{"formula": "Mo_Ta in a-Ta50C25N25", "case": "mean over sites", "xc": "RPBE on r²SCAN geometries", "remark": "not checked against measurements; a learned potential made the glass; sites were chosen for an easy hop of the host's atom", "binding energy of the solute–V_Ta pair at neighbouring sites (positive = bound) [eV]": -0.15}
{"formula": "Zr on Ta's site in amorphous Ta36Si14N50", "case": "mean over sites", "xc": "RPBE on r²SCAN geometries", "remark": "not checked against measurements; a learned potential made the glass; only 1 site gave a value; sites were chosen for an easy hop of the host's atom", "binding energy of the solute–V_Ta pair at neighbouring sites (positive = bound) [eV]": 0.44, "migration barrier into a neighboring Ta vacancy [eV]": 0.34, "difference in vacancy-mediated diffusion activation energy from Ta self-diffusion, taken as barrier difference less vacancy binding energy [eV]": -1.11}